{"compound": "YPt₂Si₂", "space_group": "No. 129", "system": "neutral Pt_Si defect (5-fold site), 30-atom simulation cell, with respect to the elemental phases", "method": "PET-OMat-S (machine-learned potential)", "E_f [eV]": 1.57}
{"compound": "Nb₂CSn MAX phase", "system": "neutral Cᵢ defect, 32-atom simulation cell, with respect to the elemental phases", "method": "PBE", "remark": "doubtful: it includes the strain energy of another functional's geometry", "E_f [eV]": 3.24}
{"compound": "half-Heusler TiPtSn", "space_group": "F-43m", "system": "neutral Sn vacancy, 24-atom cell, from the pure elements", "method": "r²SCAN", "E_f [eV]": 4.42}
{"compound": "InAlO3", "space_group": "R3c", "system": "neutral In vacancy, 40-atom cell, from the pure elements", "method": "MACE-MPA-0 (machine-learned potential)", "E_f [eV]": 6.70}
{"compound": "Hf3Zr2N5", "space_group": "C2/m", "system": "neutral Zr vacancy, 30-atom cell, from the pure elements", "method": "r2SCAN+rVV10", "remark": "doubtful: it includes the strain energy of another functional's geometry", "E_f [eV]": 2.84}
{"compound": "ZrSSe", "space_group": "No. 187", "system": "neutral V_Zr defect (next to 6 S), 24-atom simulation cell, with respect to the elemental phases", "method": "optB88-vdW", "remark": "doubtful: it includes the strain energy of another functional's geometry", "E_f [eV]": 7.09}
{"compound": "Mg₁₇La₂", "space_group": "No. 194", "system": "neutral Mg_La defect (18-fold site), 38-atom host supercell, La-rich regime", "method": "PBE", "E_f [eV]": 1.69}
{"compound": "Al2PAs", "space_group": "Pm", "system": "neutral Al vacancy (site 2 of 6), 24-atom cell, from the pure elements", "method": "PBE", "remark": "doubtful: the cell, or its vacuum, may be too small for this result", "E_f [eV]": 3.35}
{"compound": "W₂S₃Se", "space_group": "No. 187", "system": "neutral V_W defect (site 3 of 3), 36-atom simulation cell, with respect to the elemental phases", "method": "MACE-MPA-0+D3(BJ) (machine-learned potential)", "E_f [eV]": 4.33}
{"compound": "In₂NS", "space_group": "No. 166", "system": "neutral V_N defect, 28-atom simulation cell, with respect to the elemental phases", "method": "PBE", "E_f [eV]": -0.74}
{"compound": "V2O5", "space_group": "Pnma", "system": "neutral V vacancy (5-fold site), 28-atom cell, O-rich", "method": "r²SCAN", "remark": "doubtful: it includes the strain energy of another functional's geometry", "E_f [eV]": 4.16}
{"compound": "Sr₂InAl₇", "space_group": "No. 5", "system": "neutral Hᵢ defect, 30-atom simulation cell, with respect to the elemental phases", "method": "r²SCAN", "E_f [eV]": 0.36}